First-principles data

## SiO$_{2}$(101) (α-cristobalite, 4.9 single silanols/nm²), band of the Ru-C stretch of CH bonded to two C and Ru (mixed with the skeletal bend at CH bonded to two C and Ru; one mode per cell) at the reacting site after the step Ru(chd)(CO)3 → Ru(chd)(CO)2* + CO (chd = 1,3-cyclohexadiene), 1.6 nm² per periodic cell
r2SCAN+rVV10 results
remark: not checked against measurements; the product may have lower forms; less sure, as it couples to atoms that were held
out-of-plane IR intensity per cell: 3.3 km/mol

## β-Si3N4(0001) with 6.0 NH2 and 6.0 NH per nm², band of the wag of NH2 bonded to two Si (one mode per cell) at the reacting site after the step N-MoCl4* + NH3 → N-MoCl3(NH2)* + HCl (earlier: MoCl5 binds at N-H and loses Cl as HCl; one surface proton had also moved), 1.5 nm² cell
GGA-PBEsol results
remark: not checked against measurements; the product may have lower forms
out-of-plane IR intensity per cell: 8.1 km/mol

## bare Si(100), with buckled dimers (p(2×2)), band of the Si-Cl stretch of Cl bonded to Si (one mode per cell) at the reacting site after the step MoO2Cl2 → MoO2Cl* + Cl*, 1.2 nm² cell
GGA-PBEsol results
remark: not checked against measurements; the product may have lower forms
out-of-plane IR intensity per cell: 12 km/mol